Simulation summary

At the HSE06+BSE level, BN (F-43m) (+2.4% uniaxial strain along [001]) shows a real part of the complex refractive index at 589 nm with excitonic effects of 2.259. In the lab, unstrained BN (cubic (zincblende), F-43m) shows a refractive index of 2.117 (at 589 nm, 300 K).
According to HSE06+BSE, MgZnO2 (P-4m2) has a real part of the complex refractive index at 589 nm with excitonic effects of 2.000.
According to HSE06+BSE, Sr2ZnO2Br2 (C2/m) has a real part of the complex refractive index at 589 nm with excitonic effects of 2.069.
At the HSE06+BSE level, HfPtSi (F-43m) (at 10 GPa) shows a real part of the complex refractive index at 589 nm with excitonic effects of 4.349.
At the G0W0+BSE level, cubic BP ((111) biaxial strain, ε = -2.4%) shows a real part of the complex refractive index at 589 nm with excitonic effects of 3.208. In the lab, unstrained BP (F-43m) shows a refractive index of 3.
At the HSE06+BSE level, Rb₂MgSiSe₄ (I4̄2m, tetragonal) (using the Rb₂MgSiS₄ cell parameters) shows a real part of the complex refractive index at 589 nm with excitonic effects of 2.477.
At the HSE06+BSE level, Ga2AlN3 (I-4m2) (-2.25% biaxial strain in the (110) plane) shows a real part of the complex refractive index at 589 nm with excitonic effects of 2.340.
According to HSE06+BSE, SnPbSi₂O₈ (Cmm2, orthorhombic) (using the SnGeSi₂O₈ cell parameters) has a real part of the complex refractive index at 589 nm with excitonic effects of 1.979.
According to HSE06+BSE, Ba₃SiSe₄O (R3m, rhombohedral) has a real part of the complex refractive index at 589 nm with excitonic effects of 2.579.
According to HSE06+BSE, SrAl2S2Se2 (Cccm) has a real part of the complex refractive index at 589 nm with excitonic effects of 2.407.
According to HSE06+BSE, Sr₂In₂O₅ (C2/m, monoclinic) has a real part of the complex refractive index at 589 nm with excitonic effects of 2.170.
At the HSE06+BSE level, GaAl₂BN₄ (I4̄, tetragonal) (at a pressure of 9 GPa) shows a real part of the complex refractive index at 589 nm with excitonic effects of 2.250.
According to G0W0+BSE, BaGeAs2O8 (C2/m) (-3% biaxial strain in the (001) plane) has a real part of the complex refractive index at 589 nm with excitonic effects of 1.811.
According to HSE06+BSE, Ra2SrBr6 (P-62m) has a real part of the complex refractive index at 589 nm with excitonic effects of 2.030.
At the HSE06+BSE level, MgAl₂SnO₆ (R3, rhombohedral) (+1.5% (0001) biaxial strain, out-of-plane dimension fixed) shows a real part of the complex refractive index at 589 nm with excitonic effects of 1.926.
According to HSE06+BSE, Zn₂HfO₄ (C2/m, monoclinic) ((010) biaxial strain, ε = +1%) has a real part of the complex refractive index at 589 nm with excitonic effects of 2.053.
At the HSE06+BSE level, Hf₃ZrO₈ (P4̄m2, tetragonal) shows a real part of the complex refractive index at 589 nm with excitonic effects of 2.283.
At the HSE06+BSE level, Ca₂MgTe₃ (P3̄m1, trigonal) shows a real part of the complex refractive index at 589 nm with excitonic effects of 2.968.
At the HSE06+BSE level, pyrochlore Lu₂Ti₂O₇ (+1% (001) biaxial strain, out-of-plane dimension fixed) shows a real part of the complex refractive index at 589 nm with excitonic effects of 2.438.
According to G0W0+BSE, Mg₃ZnO₄ (Cmmm, orthorhombic) ((001) biaxial strain, ε = -1%) has a real part of the complex refractive index at 589 nm with excitonic effects of 1.835.
At the HSE06+BSE level, TiGeO₄ (Pmn2₁, orthorhombic) shows a real part of the complex refractive index at 589 nm with excitonic effects of 2.344.
At the G0W0+BSE level, SrTe (P6₃/mmc, hexagonal) (+2.4% axial strain in the [112̄0] direction) shows a real part of the complex refractive index at 589 nm with excitonic effects of 2.549. Measurements on unstrained SrTe (Fm-3m) find a refractive index of 2.408 (at 589 nm).
At the G0W0+BSE level, PbSnO₃ (R3̄c, rhombohedral) shows a real part of the complex refractive index at 589 nm with excitonic effects of 2.549.
According to HSE06+BSE, Ca₂GeSiN₄ (I4̄, tetragonal) has a real part of the complex refractive index at 589 nm with excitonic effects of 2.340.